DFT results

Within r²SCAN, the (010) facet of ordered Ga0.5Al0.5Sb in Cm (film 11.0 angstroms in thickness) is found to have a work function φ of 4.3 eV. The I_Se defect in ordered MnS0.5Se0.5 in R-3m (1 of 7 replaced) was studied in SevenNet-l3i5 (machine-learned potential), where its ΔE_sub equals 0.8 eV. A sheet of 3R-MoSe2 in R3m (1 ML) was studied in PBE+D3(BJ), where its cleavage energy E_cl equals 0.6 J m-2. Within PBEsol, the Fe_Mn defect in half-Heusler MnAuSb (1 of 8 replaced) (remark: not the ground state) is found to have an electronic density of states near the Fermi level (within about 0.4 eV) of 0.609 states/eV per atom, a spin polarization near the Fermi level of -49.44 %, a net spin magnetic moment per cell of 35.31 μ_B and a maximum local spin moment of 4.138 μ_B. Within PBE+D3(BJ), the neutral Se_Sb defect (site 1 of 5) in BiSb5Se3Te6 in P1 (pure-element reservoirs, 30-atom supercell) is found to have an energy of formation of 1.0 eV. Within r²SCAN, the (001) facet of TaAg in P4/nmm (film 12.1 angstroms in thickness) is found to have an average distance from each atom to its closest neighbor of 2.797 Å, a distance between the top and bottom atomic planes of the slab of 10.52 Å and a smallest interatomic separation of 2.770 Å. Within PBEsol, LuThAl6 in P-6m2 is found to have a mean atomic volume of 20 Å3/atom. The neutral Va_Zn defect in spinel ZnCr2Se4 (cell size N_atoms = 28) was studied in r²SCAN (remark: doubtful: the moment doesn't fit the electron count, so bands are partly filled on this k-mesh), where its net spin magnetic moment per cell equals 22.12 μ_B and its maximum local spin moment equals 3.130 μ_B. The (110) surface of NbP in I41md (4.7 Å film) was studied in PBEsol, where its surface energy σ equals 2.3 J m-2. Within r²SCAN+D3(BJ), a sheet of MoTe2 in P21/m (1 ML) is found to have a cleavage energy E_cl of 0.4 J m-2. Within PBE, ordered In0.75Al0.25P in Pmm2 is found to have a lattice parameter along the a axis of 4.130 Å, a cell length b of 8.271 Å and a c-axis lattice parameter of 5.838 Å. Within PBE+D3(BJ), a sheet of TiMoSe4 in Pmma (3 layers thick) is found to have a cleavage energy E_cl of 0.6 J m-2. Hf4CN2 in I4/mmm was studied in PBE, where its electronic density of states near the Fermi level (within about 0.4 eV) equals 0.420 states/eV per atom. The (10-10) facet of hcp Cu (film 10.9 angstroms in thickness) was studied in LDA (remark: doubtful: it includes the strain energy of another functional's geometry), where its surface energy σ equals 1.8 J m-2. Measurements on Cu (Fm-3m) find a mean surface energy of 1.65 J/m² (solid-vapour). The (11-20) facet of In2CS in R3m (film 3.8 angstroms in thickness) was studied in PBE, where its ionization potential equals 5.2 eV. Within PBE, InGaScAlO6 in R3 is found to have a mixing energy relative to InGaAl2O6 and InGaSc2O6 in the R3 structure of 19.43 meV/atom.